Simulation summary

With HSE06+BSE, we obtain for C14H14N4O6 (space group P-1) a lowest direct exciton binding energy of 1.619 eV.
With GGA-PBEsol, we obtain for MnFe2PtPd2 (space group P4mm) a magnetic moment per atom of 0.00 μ_B/atom.
With GGA-PBEsol, we obtain for LaV2O6 (space group C2/m) (under biaxial strain of +3% in the (010) plane) a maximum site-projected spin moment of 0.356 Bohr magnetons, an E_strain of 5.494 meV atom⁻¹ and an average in-plane stress (tensile positive) of 2.054 GPa.
Calculations on V5MnFe4 (space group P4/mmm) with MACE-MPA-0 (machine-learned potential) yield a formation energy of -0.17 eV atom⁻¹.